| Formula | Space group | System | lab value | Method | Theoretical bandgap energy [eV] |
|---|---|---|---|---|---|
| SrPt2As2 | P21/c | (010) surface, 8.9 Å film | bulk SrPt2As2 (CaBe2Ge2 type, P4/nmm): band gap 0 eV (a metal, no gap) | HSE06 | 0.00 |